[r2SCAN+rVV10] PtSeS (space group R-3m): calculated 1L band gap = 1.78 eV, calculated minimum vertical band gap of the free-standing layer = 1.91 eV
[r2SCAN+rVV10] La(H2PO2)3·H2O (space group P-1): calculated 1L band gap = 5.79 eV, calculated minimum vertical band gap of the free-standing layer = 5.80 eV
[HSE06 hybrid DFT] C₆H₄AgN₅ (space group P-1): calculated 1L band gap = 4.23 eV
[HSE06 hybrid DFT] GaS (space group R3m): calculated 1L band gap = 3.27 eV
[r2SCAN+rVV10] TiSnS₃ (space group P2₁/m): calculated 1L band gap = 0.00 eV
[HSE06 hybrid DFT] Sn₂SeS₃ (space group P-1): calculated 1L band gap = 2.04 eV
[HSE06 hybrid DFT] Mn₂SCl₂ (space group P-3m1): calculated 1L band gap = 3.83 eV
[HSE06 hybrid DFT] Ba₂TeI₂ (space group P-3m1): calculated 1L band gap = 3.48 eV
[HSE06 hybrid DFT] MoSe₂ (space group P6₃/mmc): calculated 1L band gap = 1.91 eV
[r2SCAN+rVV10] C₅H₆AgNO₃ (space group P2₁/c): calculated 1L band gap = 3.39 eV, calculated minimum vertical band gap of the free-standing layer = 3.49 eV
[HSE06 hybrid DFT] TcO₃F (space group P2₁/c): calculated 1L band gap = 4.05 eV
[HSE06 hybrid DFT] LiPdCl₄ (space group P-1): calculated 1L band gap = 1.96 eV
[HSE06 hybrid DFT] LuOI (space group P4/nmm): calculated 1L band gap = 4.24 eV
[HSE06 hybrid DFT] YPSe₂S₂ (space group P-1): calculated 1L band gap = 2.71 eV
[r2SCAN+rVV10] TiSnS4 (space group C2/m): calculated 1L band gap = 0.37 eV, calculated minimum vertical band gap of the free-standing layer = 0.99 eV, calculated monolayer band gap with spin-orbit coupling = 0.36 eV
[HSE06 hybrid DFT] CdI₂ (space group P3m1): calculated 1L band gap = 3.45 eV
[r2SCAN+rVV10] Al(OH)₃ (space group P2₁/c): calculated 1L band gap = 5.38 eV, calculated minimum vertical band gap of the free-standing layer = 5.41 eV
[r2SCAN+rVV10] CuAsSe₂ (space group Cm): calculated 1L band gap = 0.16 eV, calculated minimum vertical band gap of the free-standing layer = 0.59 eV
[HSE06 hybrid DFT] VOF₃ (space group Pc): calculated 1L band gap = 4.99 eV
[HSE06 hybrid DFT] YCrF6 (space group C2/m): calculated 1L band gap = 5.77 eV
[HSE06 hybrid DFT] TiP₂S₆ (space group R3): calculated 1L band gap = 2.32 eV
[HSE06 hybrid DFT] ZrSnSeS₃ (space group Pmn2₁): calculated 1L band gap = 0.88 eV
[r2SCAN+rVV10] InSbSe (space group Pm): calculated 1L band gap = 1.76 eV, calculated minimum vertical band gap of the free-standing layer = 1.98 eV
[r2SCAN+rVV10] Ta₂VTe₆ (space group C2/m): calculated 1L band gap = 0.00 eV